compound	space group	system	functional	ionisation energy [eV]	expt.
(1 0 0)-oriented rutile tin dioxide surface	-	4.8 Å film	DFT (PBEsol)	8.07	SnO2 (P42/mnm): ionisation energy = 8.6 eV
(0 0 1)-oriented cubic cobalt antimony sulfide surface	P213	11.7 Å film	LAK	4.93	-
(1 1 0)-oriented cubic calcium sulfate surface	F-43m	6.0 Å film	r2SCAN meta-GGA	7.80	-
MgZnCl4	-	sheet	DFT-LDA	8.10	-